We ran r2SCAN+SOC on monoclinic Fr2Rb4IBr5 (space group C2/m) (remark: doubtful: it includes the strain energy of another functional's geometry) and found that its energy of mixing from FrRb2Br3 and FrRb2I3 in the P-3m1 structure is 3.604 meV/atom.